Task: estimate the DFT-HSE06 result for a Ge atom occupying an In lattice site in Mg2La3In [C2/m] (1 in 4).
Answer: near-Fermi-level density of states (DOS, window half-width ≈ 0.4 eV) 0.725 states/eV per atom

Q: What does DFT (LDA) give for Na substituting for V in AlB2-type VB2 [P6/mmm] (1 in 8)?
A: The near-Fermi-level density of states (DOS, window half-width ≈ 0.4 eV) is 0.356 states/eV per atom.

Task: estimate the DFT-PBEsol result for a neutral missing Al atom (next to 10 Al and 2 Ni) in NiAl7 [Fm-3m] (64-atom cell) (remark: doubtful).
Answer: near-Fermi-level density of states (DOS, window half-width ≈ 0.4 eV) 0.465 states/eV per atom

Q: What does DFT-HSE06 give for CoPtNiSi6 [P3m1]?
A: The near-Fermi-level density of states (DOS, window half-width ≈ 0.4 eV) is 0.137 states/eV per atom.

Q: What does vdW-DF-cx give for RuPd3Ge4 [Pm]?
A: The near-Fermi-level density of states (DOS, window half-width ≈ 0.4 eV) is 0.335 states/eV per atom.

Q: What does DFT-r2SCAN give for Pt [Fm-3m]?
A: The near-Fermi-level density of states (DOS, window half-width ≈ 0.4 eV) is 1.483 states/eV per atom.

Task: estimate the r2SCAN+SOC result for In7Ag [P-6m2].
Answer: near-Fermi-level density of states (DOS, window half-width ≈ 0.4 eV) 0.429 states/eV per atom

Task: estimate the DFT-r2SCAN result for a neutral missing Ag atom (site 2 of 2) in Mg5LaAg4 [P4/mmm] (40-atom cell).
Answer: near-Fermi-level density of states (DOS, window half-width ≈ 0.4 eV) 0.439 states/eV per atom

Q: What does DFT-HSE06 give for a neutral missing Sn atom in CaZnSn [F-43m] (24-atom cell)?
A: The near-Fermi-level density of states (DOS, window half-width ≈ 0.4 eV) is 0.152 states/eV per atom.

Q: What does BEEF-vdW give for a neutral Bi antisite on the Sb site in Sc2SbBi [R-3m] (28-atom cell)?
A: The near-Fermi-level density of states (DOS, window half-width ≈ 0.4 eV) is 0.223 states/eV per atom.

Task: estimate the DFT-r2SCAN result for a neutral missing Al atom in Co2AlGe2 [P-3m1] (30-atom cell).
Answer: near-Fermi-level density of states (DOS, window half-width ≈ 0.4 eV) 0.553 states/eV per atom

Task: estimate the MS1 result for Ta3Cr5N4 [P4mm] (remark: doubtful).
Answer: near-Fermi-level density of states (DOS, window half-width ≈ 0.4 eV) 0.311 states/eV per atom, spin polarization near the Fermi level -14.89 % and maximum local spin moment 2.477 μ_B

Q: What does r2SCAN+SOC give for Mg4Pd5Bi4 [R3m]?
A: The near-Fermi-level density of states (DOS, window half-width ≈ 0.4 eV) is 0.356 states/eV per atom.

Q: What does MS1 give for ZrVNi [Amm2]?
A: The near-Fermi-level density of states (DOS, window half-width ≈ 0.4 eV) is 1.129 states/eV per atom.

Q: What does DFT-PBEsol give for Ti3Nb3Pt2 [R32]?
A: The near-Fermi-level density of states (DOS, window half-width ≈ 0.4 eV) is 0.756 states/eV per atom.

Q: What does r2SCAN+SOC give for a neutral Bi antisite on the Pd site (site 1 of 4) in Hf2Pd9Bi [P4/mmm] (24-atom cell)?
A: The near-Fermi-level density of states (DOS, window half-width ≈ 0.4 eV) is 0.294 states/eV per atom.